Calculated properties

Task: estimate the mBEEF result for LiCaBi (100) (#62) (11.5 Å slab) (remark: doubtful: it includes the strain energy of another functional's geometry).
Answer: surface energy σ 0.86 J m-2

Q: What does DFT-r2SCAN give for Co3AgPd2Sb6 (#148)?
A: The mean atomic volume is 18.9 Å3/atom.

Task: estimate the DFT-r2SCAN result for Sb substituting for As in La2AsSe (I41/amd) (1 in 8).
Answer: energy of substitution 0.91 eV

Task: estimate the DFT-PBEsol result for Pd4CuSn (#12) (remark: without LO-TO splitting).
Answer: highest-frequency Γ mode without LO–TO splitting 221 cm^-1